Task: estimate the PBEsol result for Bi2CuAuO2Se2 (No. 115).
Answer: E_form -0.6 eV/atom

Task: estimate the LDA result for CuCoIrTi (No. 47) (remark: doubtful: it includes the strain energy of another functional's geometry).
Answer: E_form -0.4 eV/atom

Task: estimate the HSE06 result for Ti3Si (Fm-3m).
Answer: E_form -0.4 eV/atom

Task: estimate the HSE06 result for IrZrSi (No. 189) (remark: doubtful: it includes the strain energy of another functional's geometry).
Answer: E_form -1.3 eV/atom

Task: estimate the SevenNet-l3i5 (machine-learned potential) result for LaBi2 (Cmmm).
Answer: E_form -0.7 eV/atom

Task: estimate the HSE06 result for PdLa2BaO5 (No. 127).
Answer: E_form -2.8 eV/atom

Q: What does PET-OMAD-S (machine-learned potential) give for B6N5Sb (No. 8)?
A: The E_form is -0.6 eV/atom.

Task: estimate the rev-vdW-DF2 result for NbPtSe3Te (Cm).
Answer: E_form -0.5 eV/atom